compound & symmetry & method & result \\
\hline
BaSr$_2$CaSb$_2$O & #107 & r2SCAN+rVV10 & maximum phonon frequency 382 cm-1; zone-center wavenumber ν$_{LO}$ of the highest longitudinal mode 337 cm-1; average phonon frequency ⟨ω⟩ 138 cm-1; Debye temperature θ$_D$ from the average phonon frequency 265 K; max. phononic bandgap width 56 cm-1; vibrational energy at 0 K 25.7 meV/atom \\
OsSbTe & #14 & r²SCAN & maximum phonon frequency 249 cm-1; zone-center wavenumber ν$_{LO}$ of the highest longitudinal mode 249 cm-1; average phonon frequency ⟨ω⟩ 158 cm-1; Debye temperature θ$_D$ from the average phonon frequency 303 K; max. phononic bandgap width 0 cm-1; vibrational energy at 0 K 29.4 meV/atom \\
AgBi$_5$Se$_8$ & #216 & r2SCAN+rVV10 & maximum phonon frequency 191 cm-1; average phonon frequency ⟨ω⟩ 97 cm-1; Debye temperature θ$_D$ from the average phonon frequency 186 K; max. phononic bandgap width 8 cm-1; vibrational energy at 0 K 18.1 meV/atom; heat capacity per unit mass at constant volume and 298 K 0.191 kJ/(kg K) \\
Ca3Ga3SbSi2O14 & P321 & r²SCAN & maximum phonon frequency 1039 cm-1; zone-center wavenumber ν$_{LO}$ of the highest longitudinal mode 1037 cm-1; average phonon frequency ⟨ω⟩ 412 cm-1; Debye temperature θ$_D$ from the average phonon frequency 790 K; max. phononic bandgap width 93 cm-1; vibrational energy at 0 K 76.6 meV/atom \\